DFT results

* amorphous InGaZnO4 of low density (5.24 g/cm³), Zn atom (bonded to 4 O; 3.31 Å from the defect) at interstitial H (charge -1; as a hydroxyl; nearest metals Zn at 2.3 Å, Zn at 2.6 Å, In at 2.9 Å, In at 3.0 Å and In at 3.3 Å): r2SCAN (remark: such values missed their lab check; a learned potential made the glass; metals trap two of the electrons, and in HSE06 such forms are almost never as stable as charge +1) quadrupole coupling C_Q of ⁶⁷Zn -10.0 MHz, field-gradient asymmetry η 0.85
* amorphous gallium zinc oxide with an atomic Ga:Zn ratio of 1:2, Zn atom (bonded to 4 O; 3.86 Å from the defect) at an O vacancy holding one H (charge -1; as H on metal; the missing O was bonded to 2 Ga and 1 Zn; nearest metals Ga at 1.6 Å, Ga at 1.7 Å, Zn at 2.1 Å, Zn at 2.6 Å and Zn at 3.5 Å): HSE06 on r2SCAN geometries (remark: such values missed their lab check; a learned potential made the glass; metals trap two of the electrons, and in HSE06 such forms are almost never as stable as charge +1) quadrupole coupling C_Q of ⁶⁷Zn 14.0 MHz
* amorphous indium gallium zinc oxide with an atomic ratio of In:Ga:Zn = 1:1:2, Zn atom (bonded to 4 O; 2.41 Å from the defect) at interstitial H (charge -1; as a hydroxyl; nearest metals Zn at 2.3 Å, Zn at 2.4 Å, In at 2.5 Å, Ga at 2.6 Å and Ga at 2.8 Å): HSE06 on r2SCAN geometries (remark: such values missed their lab check; a learned potential made the glass; it may ionize in a larger cell; metals trap two of the electrons, and in HSE06 such forms are almost never as stable as charge +1) quadrupole coupling C_Q of ⁶⁷Zn 18.5 MHz
* amorphous In-Zn oxide (In:Zn = 1:3), Zn atom (bonded to 4 O; 2.67 Å from the defect) at interstitial H (charge -1; as a hydroxyl; nearest metals Zn at 2.3 Å, Zn at 2.3 Å, Zn at 2.4 Å, Zn at 2.5 Å and Zn at 2.7 Å): r2SCAN (remark: such values missed their lab check; a learned potential made the glass; it may ionize in a larger cell; metals trap two of the electrons, and in HSE06 such forms are almost never as stable as charge +1; includes a lasting rearrangement of the glass) quadrupole coupling C_Q of ⁶⁷Zn 21.4 MHz, field-gradient asymmetry η 0.55
* amorphous gallium zinc oxide with an atomic Ga:Zn ratio of 1:5, Zn atom (neighbours O at 1.87, 1.94, 2.00 and 2.07 Å; nearest metal Zn at 3.02 Å; 2.45 Å from the defect) at interstitial H (charge +1; as a hydroxyl; nearest metals Zn at 2.3 Å, Zn at 2.4 Å, Zn at 2.5 Å, Zn at 2.7 Å and Zn at 3.0 Å): HSE06 on r2SCAN geometries (remark: such values missed their lab check; a learned potential made the glass) quadrupole coupling C_Q of ⁶⁷Zn -22.5 MHz, field-gradient asymmetry η 0.78
* amorphous indium gallium zinc oxide with an atomic ratio of In:Ga:Zn = 1:3:6, Zn atom (bonded to 4 O at 1.90 to 2.14 Å), no defects, quench #4: HSE06 on r2SCAN geometries (remark: such values missed their lab check; a learned potential made the glass) quadrupole coupling C_Q of ⁶⁷Zn 27.4 MHz
* amorphous indium gallium zinc oxide with an atomic ratio of In:Ga:Zn = 1:1:4, Zn atom (bonded to 5 O; 3.29 Å from the defect) at an O vacancy (charge 0; the missing O was bonded to 1 In, 1 Ga and 2 Zn; nearest metals Ga at 1.6 Å, Zn at 1.7 Å, In at 2.4 Å, Zn at 2.6 Å and Zn at 3.3 Å): r2SCAN (remark: such values missed their lab check; a learned potential made the glass; the sign means little, as η is near 1) quadrupole coupling C_Q of ⁶⁷Zn 25.9 MHz, field-gradient asymmetry η 0.92
* amorphous In-Ga-Zn oxide (In:Ga:Zn = 2:1:1), Zn atom (bonded to 5 O; 2.59 Å from the defect) at interstitial H (charge +1; as a hydroxyl; nearest metals Zn at 2.4 Å, In at 2.6 Å, Zn at 2.6 Å, Ga at 2.7 Å and In at 2.8 Å): r2SCAN (remark: such values missed their lab check; a learned potential made the glass; includes a lasting rearrangement of the glass) quadrupole coupling C_Q of ⁶⁷Zn 7.5 MHz, field-gradient asymmetry η 0.83